compound	case	theory	remark	result
Cl on O's site in amorphous InGaZnO4 (cooled at 270 K/ps)	mean over sites	HSE06 (relaxed in HSE06)	a learned potential made the glass; not checked against measurements	reaction energy of filling the O vacancy (negative if favourable) (from ½Cl2, charge 0 when empty and +1 when filled, Fermi level at the conduction band minimum) -1.88 eV
N-doped amorphous In-Ga-O (one N_O, In:Ga = 1:2)	O site, originally CN = 3 with r(O–Ga) = 1.94, 1.97 Å and r(O–In) = 2.19 Å	HSE06 hybrid DFT	a learned potential made the glass; not checked against measurements, and a related check on crystals missed; one site in one model	reaction energy of filling the O vacancy (negative if favourable) (from ½N2, charge +2 when empty and -1 when filled, Fermi level at the conduction band minimum) 1.41 eV